DFT results

Task: estimate the RPBE result for Pb segregated at the Σ3 (111)[1-10] symmetric tilt grain boundary in fcc Cu (1 solute atom per 0.66 nm²) (remark: only its sign in r2SCAN was checked against measurements).
Answer: solute-induced change in the work of separation per solute atom in the Rice-Wang model, lowest-energy site on either fracture surface (negative = embrittling) -2.05 eV

Task: estimate the PBEsol result for Ga impurity at the Σ5 (310)[001] symmetric tilt grain boundary in face-centered cubic Al (1 solute atom per 1.01 nm²) (remark: only its sign in r2SCAN was checked against measurements).
Answer: solute-induced change in the work of separation per solute atom in the Rice-Wang model, lowest-energy site on either fracture surface (negative = embrittling) -0.29 eV

Task: estimate the r²SCAN result for Mo (bcc) sigma-5 (210)[001] symmetric tilt boundary containing Cr (1 solute atom per 0.89 nm²) (remark: only its sign was checked against measurements; the fracture surfaces are metastable).
Answer: solute-induced change in the work of separation per solute atom in the Rice-Wang model, lowest-energy site on either fracture surface (negative = embrittling) -0.56 eV and Δ(2γ_int), solute at its most stable site on either fracture surface -0.10 J m⁻²

Task: estimate the RPBE result for W (bcc) sigma-5 (210)[001] symmetric tilt boundary containing S (1 solute atom per 0.90 nm²) (remark: only its sign in r2SCAN was checked against measurements).
Answer: solute-induced change in the work of separation per solute atom in the Rice-Wang model, lowest-energy site on either fracture surface (negative = embrittling) -2.49 eV

Task: estimate the r²SCAN result for Pd at the (21-31) twin boundary in hcp Ru (one solute atom per 0.93 nm²) (remark: only its sign was checked against measurements; the host has moments that may be an artifact).
Answer: solute-induced change in the work of separation per solute atom in the Rice-Wang model, lowest-energy site on either fracture surface (negative = embrittling) -0.91 eV and Δ(2γ_int), solute at its most stable site on either fracture surface -0.16 J m⁻²

Task: estimate the PBEsol result for Mg impurity at the Σ5 (310)[001] symmetric tilt grain boundary in face-centered cubic Rh (1 solute atom per 0.91 nm²) (remark: only its sign in r2SCAN was checked against measurements).
Answer: solute-induced change in the work of separation per solute atom in the Rice-Wang model, lowest-energy site on either fracture surface (negative = embrittling) -0.86 eV